Formula  Symmetry  System  Theory  Average nearest-neighbour interatomic distance [Å]  Shortest Si–neighbor distance in the first coordination shell [Å]  Distance from silicon to the furthest atom in its first coordination sphere [Å]
TbIrSi2  Immm  -3% uniaxial strain along [100], other dimensions held  DFT (PBE)  2.519  2.342  2.639